First-principles data

Formula & Symmetry & Method & Result \\
\hline
Hf₄AlSnC₂ & P6̄m2 & r2SCAN & resistivity temperature coefficient α at 300 K 0.39 % per K; electrical resistivity at 77 K 2.5 μΩ-cm; electrical resistivity ρ at 300 K of a 8 nm wire oriented along the most favourable of the three axes 27 μΩ-cm; current-weighted carrier mean free path ℓ (300 K) 11 nm; Drude momentum relaxation time at 300 K 16 fs; electronic contribution to the thermal conductivity at 300 K (Wiedemann–Franz law) 42 W/mK \\
2H-tungsten ditelluride & - & HSE06 + SOC & thermoelectric power of the undoped crystal at 600 K -79 μV/K; thermoelectric power of the undoped crystal at 900 K -101 μV/K \\